Calculated properties

[DFT-HSE06] Rh3Ni (I4/mmm, No. 139), neutral V_Rh defect (site 1 of 2), cell size N_atoms = 32 (remark: doubtful): net spin moment of the cell = 21.14 μB
[r²SCAN+D3(BJ)-ATM] chalcopyrite copper indium disulfide (I-42d, No. 122), Nb_In defect, 1 out of 8: net spin moment of the cell = 2 μB, largest spin moment on one atom = 1.213 μB
[DFT-r2SCAN] Cs2CaCl2I2 (I4/mmm), Se substituting for I, 1 in 10: net spin moment of the cell = 1 μB, largest spin moment on one atom = 0.720 μB
[r²SCAN+D3(BJ)-ATM] HfTiSnS6 (P3m1), neutral Hf vacancy, 36-atom cell (remark: doubtful: the moment doesn't fit the electron count, so bands are partly filled on this k-mesh): net spin moment of the cell = 3.778 μB, largest spin moment on one atom = 0.553 μB
[DFT-r2SCAN] Be3ZnSe4 (P-43m, No. 215), Cu_Zn defect, 1 out of 8: net spin moment of the cell = 1 μB, largest spin moment on one atom = 0.296 μB
[DFT-PBEsol] CsSrF3 (cesium strontium trifluoride) (R-3c, No. 167), neutral V_F defect, cell size N_atoms = 30: net spin moment of the cell = 1 μB, largest spin moment on one atom = 0.036 μB
[TM] SnPtS4 (P-3m1, No. 164), neutral H_i defect, cell size N_atoms = 36 (remark: doubtful): net spin moment of the cell = 0.035 μB, largest spin moment on one atom = 0.004 μB
[DFT-r2SCAN] BaCa2ZnSe4 (Cmcm, No. 63), neutral V_Se defect (next to 4 Ca), cell size N_atoms = 32 (remark: doubtful: the moment doesn't fit the electron count, so bands are partly filled on this k-mesh): net spin moment of the cell = 0.889 μB, largest spin moment on one atom = 0.033 μB
[optB86b-vdW] kyanite (Al2SiO5), Hg_Al defect (site 2 of 4), 1 out of 8: net spin moment of the cell = 0.999 μB, largest spin moment on one atom = 0.243 μB
[rVV10] Sn4Ge4S3Se5 (Pm, No. 6), Sb_Se defect (site 4 of 5), 1 out of 10 (remark: doubtful): net spin moment of the cell = 0.317 μB, largest spin moment on one atom = 0.053 μB
[DFT-r2SCAN] SrSnO3 (strontium tin oxide) (C222_1, No. 20), N_O defect (site 1 of 4), 1 out of 24: net spin moment of the cell = 1 μB, largest spin moment on one atom = 0.688 μB
[PBEsol+U] Na5NpO6 (C2/m, No. 12), Mg_Na defect (site 3 of 3), 1 out of 15: net spin moment of the cell = 1 μB, largest spin moment on one atom = 0.575 μB
[TASK] antifluorite dilithium oxide, Be_Li defect, 1 out of 32 (remark: doubtful: the moment doesn't fit the electron count, so bands are partly filled on this k-mesh): net spin moment of the cell = 0.778 μB, largest spin moment on one atom = 0.013 μB
[DFT (LDA)] Mg2Cd2ZnTe5 (I-4m2, No. 119), In_Cd defect, 25% In doping (remark: doubtful): net spin moment of the cell = 0.000 μB, largest spin moment on one atom = 0.000 μB
[LDA+U] orthorhombic strontium hafnium oxide (Pnma, No. 62), Ti_Sr defect, 1 out of 8: net spin moment of the cell = 2 μB, largest spin moment on one atom = 1.778 μB
[GAM] CsNiBr3 (caesium nickel bromide) (P6_3/mmc, No. 194), neutral V_Ni defect, cell size N_atoms = 30: net spin moment of the cell = 7.997 μB, largest spin moment on one atom = 1.272 μB
[optB88-vdW] Ba2LaRuO6 (R-3, No. 148), F_O defect, 1 out of 18 (remark: not the ground state): net spin moment of the cell = 8 μB, largest spin moment on one atom = 1.780 μB
[DFT-HSE06] AgRhGeS4 (Imma), neutral Rh vacancy, 28-atom cell (remark: doubtful): net spin moment of the cell = 3 μB
[DFT-PBEsol] Cs2Tl3Br5 (C2/m, No. 12), S_Br defect (next to 2 Tl), 1 out of 15: net spin moment of the cell = 1 μB, largest spin moment on one atom = 0.351 μB
[mBEEF] NaHS (sodium bisulfide) (R3m, No. 160), P_S defect, 1 out of 12: net spin moment of the cell = 1.001 μB, largest spin moment on one atom = 0.362 μB
[DFT-PBEsol] IrCo2Al3 (P4/mmm, No. 123), In_Ir defect, 1 out of 4 (remark: doubtful): net spin moment of the cell = 2.949 μB
[DFT-PBEsol] Rb2PbO3 (Pnma, No. 62), In_Pb defect, 1 out of 4 (remark: doubtful: the moment doesn't fit the electron count, so bands are partly filled on this k-mesh): net spin moment of the cell = 0.849 μB, largest spin moment on one atom = 0.424 μB
[r²SCAN+D3(BJ)] InGa5P6 (Pmm2), neutral P vacancy (site 1 of 4), 24-atom cell (remark: doubtful: the moment doesn't fit the electron count, so bands are partly filled on this k-mesh): net spin moment of the cell = 0.889 μB, largest spin moment on one atom = 0.101 μB
[DFT-PBEsol] MgSc3Ni8 (Cm, No. 8), Co_Ni defect (site 1 of 4), 1 out of 24 (remark: doubtful): net spin moment of the cell = 0.473 μB